At the r2SCAN level, Pt₈YLa₃ in R3m shows a NN Pt–Pt separation of 2.72 Å, a first-neighbor distance r(La–Pt) of 3.19 Å and a first-neighbor distance r(Y–Pt) of 3.20 Å.
According to r2SCAN, Au₆La₂Ca in P6/mmm has an electric field gradient V_zz at Ca of 0.31 ×10²¹ V/m², an asymmetry parameter η of the Ca EFG tensor of 0.00, a Ca NQCC (absolute value) of 0.309 MHz, a highest NQR transition frequency for Ca of 0.066 MHz, an electric field gradient V_zz at La of 3.08 ×10²¹ V/m² and an asymmetry parameter η of the La EFG tensor of 0.00.
At the r2SCAN level, ordered Ta₀.₅Nb₀.₅Ir in P4/mmm shows an ε_2^inter(3 eV) of 26 and an ε_2^inter(5 eV) of 13.
At the r2SCAN level, RhZr in Pnma shows a single-crystal elastic constant C44 of 52.3 GPa, a single-crystal elastic constant C55 of 53.0 GPa and a single-crystal elastic constant C66 of 66.3 GPa.
At the r2SCAN level, GaZnTi₂ in Fm3̄m shows a gallium 4p occupation number per atom of 2.9 and a centroid of the occupied Ga 4p PDOS (E_F = 0) of -3.09 eV.
At the r2SCAN level, LaMn3Si2 in C2/m shows a single-crystal elastic constant C46 of 8.9 GPa.
According to r2SCAN, Au₅Ag in P4/mmm has a L* of 86, a CIELAB red-green coordinate a* of 17, a b* value of 27 and a metric chroma C*_ab of 32.
At the r2SCAN level, OsInMg₂O₆ in R3 shows a splitting between the top valence band and the next same-spin band of 0.11 eV.
According to r2SCAN, In₅Ru₂Y₄ in P2/m has a reflectance at 450 nm of 46 %, a reflectance at 550 nm of 55 %, a reflectance at 633 nm of 61 % and a reflectance at 650 nm of 62 %.
At the r²SCAN+U+rVV10 level, BiCu3O2(SeO3)2I in Pmmn shows a selenium 4p occupation number per atom of 2.1, an occupied Se 4p band centre relative to the VBM of -5.91 eV, an iodine 5p occupation number per atom of 5.6, an occupied I 5p band centre relative to the VBM of -0.90 eV, an oxygen 2p occupation number per atom of 4.9 and an occupied O 2p band centre relative to the VBM of -3.93 eV.
According to r²SCAN+U+rVV10, VCs₂Br₄Cl₂ in Fmmm has a first-neighbor distance r(V–Cl) of 2.30 Å, a first-neighbor distance r(V–Br) of 2.49 Å and a first-neighbor distance r(Cs–Br) of 3.68 Å.
According to r2SCAN, GaCu₁₁Y in C2/m has a bulk modulus B_0 of 136 GPa.
At the r2SCAN level, SnIr₅Mg₂Si₂ in P4/mbm shows a DOS at the Fermi level of 0.24 per eV per atom.
At the r2SCAN level, Ba4Pd2Au in I-42d shows a real dielectric function ε_1(633 nm) of -2.7 and an ε_2 at 633 nm of 8.0.
According to r²SCAN+rVV10, CuGd₂FrS₄ in Cmcm has a magnitude of m_s(Gd) with SOC of 6.93 Bohr magnetons.
According to HSE06, Fe6OF11 in P1 has a maximum magnitude of the atomic-sphere moment μ(Fe) of 3.87 Bohr magnetons and a maximum magnitude of the atomic-sphere moment μ(O) of 0.24 Bohr magnetons.
At the r2SCAN level, InNi₄La in Cmmm shows a lanthanum 5d occupation number per atom of 2.4, a centroid of the occupied La 5d PDOS (E_F = 0) of -2.71 eV, a lanthanum 4f occupation number per atom of 0.2, a centroid of the occupied La 4f PDOS (E_F = 0) of -1.76 eV, a nickel 3d occupation number per atom of 8.9 and a centroid of the occupied Ni 3d PDOS (E_F = 0) of -1.73 eV.
According to r2SCAN, Ga₆Cu₃Co in P3m1 has a Co 3d partial density of states at the Fermi level per eV per Co atom of 0.52, a Cu 3d partial density of states at the Fermi level per eV per Cu atom of 0.073, a Ga 4s partial density of states at the Fermi level per eV per Ga atom of 0.062 and a Ga 4p partial density of states at the Fermi level per eV per Ga atom of 0.16.
At the r2SCAN level, InPt₂Mg₄Si in P6̄m2 shows a DOS at the Fermi level of 0.16 per eV per atom.
At the r2SCAN level, Mn₃Sr₂As₂O₂ in I4/mmm shows a manganese 3d occupation number per atom of 5.4, a centroid of the occupied Mn 3d PDOS (E_F = 0) of -3.92 eV, an arsenic 4s occupation number per atom of 1.7, a centroid of the occupied As 4s PDOS (E_F = 0) of -11.95 eV, an arsenic 4p occupation number per atom of 4.5 and a centroid of the occupied As 4p PDOS (E_F = 0) of -3.81 eV.
At the r²SCAN+U level, O3-CrNaO₂ shows a maximum spin moment within an atomic sphere of 2.45 Bohr magnetons.
According to r²SCAN+rVV10, IrLaSr₂ in Amm2 has an electric field gradient V_zz at La of 10.1 ×10²¹ V/m², an asymmetry parameter η of the La EFG tensor of 0.31, a La NQCC (absolute value) of 50.3 MHz and a highest NQR transition frequency for La of 10.7 MHz.
At the r²SCAN with spin–orbit coupling level, Na2MgHfS4 in P2/m shows a magnitude of the valence-band spin splitting of 0.00 meV, an α (VB spin splitting) of 0.00 eV Å, a conduction-band spin splitting of 0.00 meV and a spin-splitting coefficient α for conduction electrons of 0.00 eV Å.
According to r2SCAN, TiAs in P6₃/mmc has a reflectance at 450 nm of 44 %, a reflectance at 550 nm of 45 %, a reflectance at 633 nm of 48 % and a reflectance at 650 nm of 48 %.